According to r2SCAN, trigonal BaSrZn₂Sn₂(11-20) [No. 164] (film thickness 4.6 Å) has a surface energy of 0.74 J/m².
According to LDA, a film with its surfaces parallel to the (10-10) planes of Mg₃Ir₂PdIn₃ (~13 Å thick, indexed on the ordered crystal's axes) has a theoretical band gap of 0.00 eV.
At the r2SCAN level, monoclinic Ga₅Al₂N₅P₂ [No. 8] shows a mean electron mass of 0.20 electron masses.
At the HSE06 level, the (101) surface of MnFe2Al3 [P4/mmm] (5.4 Å film) (remark: doubtful: it includes the strain energy of another functional's geometry) shows a surface energy of 1.20 J/m².
According to optPBE-vdW, a neutral Pt monovacancy (VPt) (next to 4 Al and 8 Pt) in tetragonal ZrPt₆Al [No. 123] (32-site supercell) has a density of states within about 0.4 eV of the Fermi level of 0.435 states/eV per atom.
At the HSE06 level, VO [P4/nmm] shows a density of states within about 0.2 eV of the Fermi level of 0.430 states/eV per atom and a mean Fermi velocity of 5.949 10⁵ m/s.
According to HSE06, the (101) surface of Fe2Ir3Zn [P4/mmm] (10.4 Å film) has a net moment of 1.47 μB per atom.
According to HSE12, the (010) surface of Ba2Se3 [Cmc21] (17.6 Å film) has a theoretical smallest direct gap of 2.667 eV.
At the PBEsol level, rhombohedral Ba₄Zn₂In [No. 166] shows an energy of formation of -0.17 eV per atom.
According to PBEsol, zircon-type holmium chromate(100) (film thickness 10.7 Å) (remark: doubtful) has a work function of 4.74 eV.
At the HSE06 level, monoclinic BaSr₃S₂H₄ [No. 8] shows a theoretical band gap of 2.82 eV.
According to HSE06, tetragonal Ni₃AgAl₄(110) [No. 123] (film thickness 6.1 Å) has a theoretical band gap of 0.00 eV.